DFT results

When a Li substitutional on Ga in beta-gallium oxide in C2/m (on the Ga site with 4 O neighbours at a mean 1.84 Å, net spin 3 μB at charge +1 and 2 μB at charge 0, in a metastable form at charge 0) is calculated with r²SCAN (remark: the spin is unsure; such energies were too low in their lab check), the vertical luminescence energy for conduction-band electron capture, initial defect charge +1 is 2.07 eV.
When the Fe interstitial in t-hafnium oxide is calculated with HSE (remark: a lower state may be missing; less sure for a partly filled d or f shell; an unsure finite-size correction; the host's gap may be too narrow; this method missed its lab check), the E(6+/3+) - E_VBM is 1.86 eV and the E_CBM - E(6+/3+) is 4.45 eV.
When an O atom (bonded to 2 In and 2 Ga; 2.35 Å from the defect) at interstitial H (charge +1; as a hydroxyl; nearest metals Ga at 2.4 Å, Zn at 2.4 Å, Zn at 2.5 Å, Zn at 2.8 Å and Ga at 2.9 Å) in InGaZnO4 in the amorphous phase is calculated with r²SCAN (remark: not checked against measurements; a learned potential made the glass; without the cell's charged background, about 0.2 eV higher per unit of positive charge; with the core hole its sign may differ), the O 1s XPS binding energy shift (initial-state approximation) referenced to the mean of all O sites in the defect-free film is -0.20 eV and the O 1s binding energy shift in the initial-state approximation, relative to the same atom without the defect is -0.03 eV.
We ran r²SCAN+rVV10 on Sn2 cluster on W(110) (lowest flat-lying form) and found that its minimum Sn-Sn interatomic distance in the cluster is 2.97 angstrom, its distance to the nearest surface W atom is 2.75 angstrom, its cluster charge by Bader (QTAIM) partitioning is -0.08 e, its sum of the Hirshfeld spin moments of the cluster atoms is 0.0 μB and its metal–support adhesion energy of the whole cluster, with the free cluster held in its adsorbed shape (positive if bound) is 7.21 eV.
We ran harmonic transition-state theory on r²SCAN+rVV10//rev-vdW-DF2 on H2* + O* → OH* + H* on Ru(10-15) predosed to 8.9 O per nm² (1.35 nm² cell) (remark: the same calculation in rev-vdW-DF2 missed its lab check on clean surfaces' barriers; the layer rearranges into a higher form than its reference, and a lower one may exist; the search may have missed a lower arrangement of the layer) and found that its log10 of the forward rate constant in site⁻¹ s⁻¹ at 200 °C and unit coverages is 8.7, its log10 of the forward rate constant in site⁻¹ s⁻¹ at 300 °C and unit coverages is 9.3, its log10 of the forward rate constant in site⁻¹ s⁻¹ at 400 °C and unit coverages is 9.8 and its log10 of the reverse rate constant in s⁻¹ at 300 °C, per site at unit coverages is 2.6.
We ran r²SCAN on an O atom (of a hydroxyl; neighbours Zn at 2.00 Å (which has 4 O), In at 2.21 Å (5 O), In at 2.27 Å (6 O); H at 0.971 Å; 0.97 Å from the defect) at interstitial H (charge +1; as a hydroxyl; nearest metals Zn at 2.2 Å, Ga at 2.5 Å, In at 2.6 Å, In at 2.9 Å and In at 2.9 Å) in amorphous In-Ga-Zn-O (In:Ga:Zn = 3:1:2) (remark: such values missed their lab check; a learned potential made the glass) and found that its C_Q(¹⁷O) is -6.58 MHz and its η (EFG) is 0.08.
When polar orthorhombic (Pca21) Hf0.5Zr0.5O2 with Ce on 12.5% of the cation sites (stress-free, one quasi-random Hf14Zr14Ce4O64 cell) is calculated with r²SCAN+rVV10, the average dynamical charge of Ce, Born (transverse) is 5.53 e, the average dynamical charge of Hf, Born (transverse) is 5.31 e, the average dynamical charge of Zr, Born (transverse) is 5.39 e and the average dynamical charge of O, Born (transverse) is -2.69 e.
We ran DFT-LDA on TiO2 (anatase, 8 f.u.) with Y on 2 of the Ti sites and 2 H in interstitial positions (lowest arrangement found, stress-free, space group P1, the ideal anatase cell's axes a ≤ b) (remark: not checked against measurements; the anatase cell is partly reconstructed) and found that its unit-cell edge length a is 3.557 angstrom, its b is 3.764 angstrom, its length of lattice vector c is 10.791 angstrom, its V_cell/Z is 35.61 Å^3 and its maximum deviation of the cell angles from 90° is 9.4 degrees.
When dissociative electron ionisation of isolated CH2(SiH3)2 (products: CH2SiH3, SiH3⁺, 2 e⁻) (parent molecule: 1,3-disilapropane) is calculated with CCSD(T)//ωB97X-D3(BJ) (remark: not checked against measurements), the thermochemical threshold Eth(0 K) is 11.80 eV.
We ran ωB97M-V//ωB97X-D3(BJ) on the unimolecular dissociation pathway TiO(OH)⁻ → OH⁻ + TiO in vacuum (remark: not checked against measurements; a ground state's spin is unsure) and found that its energy of dissociation at 0 K is 4.02 eV.
We ran r²SCAN on the Σ7 (41-50) twin boundary in WC-type WC and found that its d_min(C-C) is 1.47 angstrom, its shortest C–W interatomic distance is 2.13 angstrom and its d_min(W-W) is 2.41 angstrom.
When a single gas-phase pair of neutral Ne and K atoms (lowest electronic state found, head-on collision, by centre-of-mass energy) is calculated with scalar-relativistic MP2 (remark: not checked against measurements), the internuclear separation at closest approach for E = 1 eV is 2.034 angstrom, the internuclear separation at closest approach for E = 3 eV is 1.759 angstrom, the internuclear separation at closest approach for E = 10 eV is 1.457 angstrom, the internuclear separation at closest approach for E = 30 eV is 1.154 angstrom, the internuclear separation at closest approach for E = 100 eV is 0.813 angstrom and the internuclear separation at closest approach for E = 300 eV is 0.593 angstrom.
When the gas-phase reaction GeH3Ph → GeH3 + Ph is calculated with ωB97M(2)//PBE0-D3(BJ) (remark: not checked against measurements), the reaction enthalpy for bond cleavage at 298 K is 372.3 kJ mol⁻¹.
When triclinic Ni7Hf3 in P-1 (r2SCAN structure, axes a < b < c) is calculated with r²SCAN+SOC + Boltzmann transport with a constant mean free path (remark: not checked against measurements), the transverse orbital magnetoresistance ratio averaged over three axes for field times mean free path of 100 T nm is 2.7 %, the transverse orbital magnetoresistance ratio averaged over three axes for field times mean free path of 1000 T nm is 71 %, the orbital contribution to the longitudinal magnetoresistance at Bλ = 100 T nm, averaged over x, y and z is 1.5 % and the orbital contribution to the longitudinal magnetoresistance at Bλ = 1000 T nm, averaged over x, y and z is 33 %.
We ran r²SCAN+rVV10 on the reaction O-H* + Ru(EtCp)(dmpd) → O-Ru(dmpd)* + EtCpH (Ru(EtCp)(dmpd) = (2,4-dimethylpentadienyl)(ethylcyclopentadienyl)ruthenium) on amorphous Al2O3 with 7.2 OH per nm² (1.11 nm² cell) (remark: this method missed its lab check on barriers; crowded by its periodic images; one patch of a glass that a learned potential made; the slab has a lower form) and found that its energy barrier with respect to the adsorbed state is 1.74 eV and its apparent activation energy relative to the separated reactants is 0.49 eV.
We ran optB88-vdW//rev-vdW-DF2 on the reaction CH3CH* → CH3* + CH* on Cu(111) (remark: the same calculation in rev-vdW-DF2 missed its lab check) and found that its activation energy (Ea) relative to the adsorbed reactant state is 1.32 eV.
When the gas-phase dissociation BMeF → BMe + F is calculated with PBE0-D3(BJ)//ωB97X-D3(BJ) (remark: not checked against measurements), the BDE(0 K) is 6.15 eV.
We ran optB88-vdW//rev-vdW-DF2 on adsorbed cyclo-CH(O)CH2CHCHCHCH on the (110) surface of molybdenum (remark: the same calculation in rev-vdW-DF2 missed its lab check) and found that its formation energy relative to H2O(g), CH4(g) and H2(g) is 3.59 eV.
We ran HSE06 + a hydrogenic model with r²SCAN's band mass on As on Sr's site in cubic SrTiO3 in Pm-3m (remark: the host's gap is unsure) and found that its E(+/0) - E_VBM is 3.33 eV and its E_CBM - E(+/0) is 0.00 eV.
When the gas-phase reaction BCl2(NHMe) → BHCl2 + HN=CH2 is calculated with PBE0-D3(BJ) (remark: not checked against measurements), the HTS − H_reactants at 298 K, single step is 271.0 kJ mol⁻¹ and the one-step activation entropy at 298 K and 1 bar is -8 J/(mol K).
We ran PBE0-D3(BJ) on r²SCAN+rVV10 geometries on the reaction Si-H + CH3OH → Si-OCH3 + H2 of one molecule with one Si-H bond in hydrogenated amorphous silicon nitride (SiN:H) with 20% H (modelled as Si44N62H26) (at one 1.49 Å bond picked for a low product, with the attacked Si bonded to 1 H and 3 N, and the leaving H to 1 Si) (remark: the same calculation in r2SCAN+rVV10 missed its lab check on reaction energies; the glass is a bond-switching model) and found that its reaction energy (relative to the gas-phase molecule and pristine glass, by-product in the gas phase, negative if exothermic) is -1.44 eV.
We ran r²SCAN on a Zn atom (bonded to 3 O and 1 H; to 3 O without the defect; 1.82 Å from the defect) at interstitial H (charge -1; as H on metal; nearest metals Zn at 1.7 Å, Zn at 1.8 Å, In at 2.1 Å, Zn at 3.1 Å and Zn at 3.7 Å) in amorphous In-Zn oxide (In:Zn = 1:2) (remark: not checked against measurements; a learned potential made the glass; usually not the lowest form at this charge; without the cell's charged background, about 0.2 eV higher per unit of positive charge; with the core hole its sign may differ) and found that its Zn 1s XPS binding energy shift (initial-state approximation) referenced to the mean of all Zn sites in the defect-free film is 0.39 eV and its Zn 1s binding energy shift in the initial-state approximation, relative to the same atom without the defect is -0.37 eV.
We ran ωB97M-V/SMD//B3LYP-D4 with no outer waters on aqueous [Fe(C6H4O2)(H2O)4]⁺ (octahedral, sextet, ligand bound by 2 phenolic O; ligand, in any protonation state: catecholate) (remark: a ligand is largely a radical, so the oxidation state is only formal) and found that its Wiberg bond order from Fe to the ligand's phenolic O is 0.24, its lowest Fe–OH2 Wiberg bond index is 0.15 and its Fe–H₂O Wiberg bond order (highest value) is 0.16.
When a Ti atom (bonded to 4 O, and to O of the surface) of intact adsorbed Ti(OEt)4 on α-cristobalite SiO2(101) with 4.9 single silanols per nm² (coverage 0.61 per nm²) is calculated with HSE06 ΔSCF on r²SCAN+rVV10 geometries (remark: its lab check passed, but had no case like this; its calibration, in a metal, may not carry over; less sure for a transition metal in a compound), the binding energy Eb of the titanium 2p3/2 level with respect to the vacuum level of the surface without adsorbates (calibrated to one measured line) is 462.78 eV.
When the H interstitial in aluminum nitride (with the pure elements as reservoirs) is calculated with rev-vdW-DF2 with HSE06 band edges (remark: not checked against measurements), the E_form (EF at midgap) is 1.92 eV and the thermodynamically stable charge state at EF = E_VBM + Eg/2 is 1 e.
When the gas-phase reaction Ir(EtCp)(cod) → Ir(EtCp) + cod (cod: 1,5-cyclooctadiene) is calculated with CCSD(T)//PBE0-D3(BJ) (remark: not checked against measurements), the reaction enthalpy for bond cleavage at 298 K is 506.8 kJ mol⁻¹.
When a shorted capacitor of polar (Pca21) Hf0.5Zr0.5O2 (111) between W-ended WN(0001) electrodes (6 cation planes thick, ordered alloy, NiAs-type WN strained to fit the film, abrupt single-domain model, polarization counted from cubic fluorite) is calculated with spin-polarized r²SCAN+rVV10 on geometries relaxed without spin (remark: the same calculation in r2SCAN+rVV10 missed its lab check; includes any change in the interface's bonding), the change in electron Schottky barrier height on polarization reversal (P away from minus toward the electrode) is -0.62 eV.
We ran RPBE//rev-vdW-DF2 on the splitting of surface-bound CH3C(CH2)(CH3)N into surface-bound CH3C(CH2)CH3 and one nitrogen adatom on the molybdenum/silicon-terminated (110) face of tetragonal MoSi2 (remark: not checked against measurements) and found that its reaction energy for separately adsorbed reactants and products is -0.14 eV.
When CH3Br adsorbate on TaSi2(10-12), Si-terminated is calculated with detailed balance with unit sticking on optB88-vdW//rev-vdW-DF2 (remark: the same calculation in rev-vdW-DF2 missed its lab check on binding energies), the log10(k_des/s⁻¹) at 200 °C is 10.9, the log10(k_des/s⁻¹) at 300 °C is 11.6 and the log10(k_des/s⁻¹) at 400 °C is 12.0.
When one Pt atom on free-standing monolayer 1T-PtS2 with two S vacancies, one in each face and as close as they can be (where it lands, in a periodic sheet of 46 atoms) is calculated with HSE06+rVV10 on r²SCAN+rVV10 geometries, the HOMO energy referenced to vacuum at the atom-bearing face is -6.19 eV and the lowest unoccupied level relative to vacuum on the atom side is -4.80 eV.
When the dissociation of Al(N(CH3)2)2(Cp)* into Al(N(CH3)2)(Cp)* and N(CH3)2* on Al/Ni-terminated NiAl(110) is calculated with harmonic transition-state theory on rev-vdW-DF2 (remark: this method missed its lab check on barriers), the log10 of the forward rate coefficient in s⁻¹ at 200 °C is 6.6, the log10 of the forward rate coefficient in s⁻¹ at 300 °C is 7.8, the log10 of the forward rate coefficient in s⁻¹ at 400 °C is 8.6, the log10 of the reverse rate constant in s⁻¹ at 300 °C, per site at unit coverages is 7.6 and the log10 of the probability of reaction per surface impingement from the gas at 300 °C is 0.0.
We ran r²SCAN on C on O's site in HfZrO4 in Pc (polar orthorhombic phase, Hf and Zr in alternate (001) planes, charge +2, on the O site with 2 Hf at 2.12 to 2.24 Å and 2 Zr at 2.15 to 2.26 Å) and found that its average Bader charge of 2 O atoms 2.0 Å from the defect center is -1.23 e, its net Bader charge of one hafnium atom located 2.1 Å from the centre of the defect is 2.50 e, its net Bader charge of one zirconium atom located 2.2 Å from the centre of the defect is 2.53 e, its average Bader charge of 2 O atoms 2.6 Å from the defect center is -1.35 e, its net Bader charge of one oxygen atom located 2.7 Å from the centre of the defect is -1.35 e and its net Bader charge of one zirconium atom located 2.7 Å from the centre of the defect is 2.66 e.